First-principles data

r²SCAN+rVV10 run on HgIn (01-12)/Cu3Sn (100) junction finished: work of separation = 1.40 J/m², shortest distance across = 2.70 Å, contact potential = -0.665 eV
r²SCAN+rVV10 run on YMg (110)/Ti (10-11) junction finished: work of separation = 2.91 J/m², shortest distance across = 2.90 Å, contact potential = -0.254 eV
r²SCAN+rVV10 with HSE06 band edges run on PbS (100)/Li3TaO4 (001) stack finished: valence offset (film less substrate) = 2.82 eV, conduction offset (film less substrate) = -2.90 eV
r²SCAN+rVV10 run on MgV2O6 (001)/Si (110) junction finished: work of separation = 0.803 J/m², shortest distance across = 1.73 Å, interface dipole = -0.237 eV
r²SCAN+rVV10 run on P63/mmc La(0001) on P21/c La2SiO5(10-1) (remark: this method failed a lab check: work of separation) finished: work of separation = 1.11 J/m²
HSE06 with r²SCAN's spin-orbit shift run on PbI2/WSeTe bilayer finished: theoretical lower sheet's gap = 1.49 eV, theoretical upper sheet's gap = 2.54 eV
r²SCAN+rVV10 run on Cr3Si (110)/Cu (111) junction, lattice match 2 finished: work of separation = 3.94 J/m², shortest distance across = 2.30 Å, contact potential = -0.696 eV
r²SCAN+rVV10 with HSE06 band edges run on XeF3 (010)/TiO2 (110) [P42/mnm] stack finished: valence offset (film less substrate) = -0.609 eV, conduction offset (film less substrate) = 0.248 eV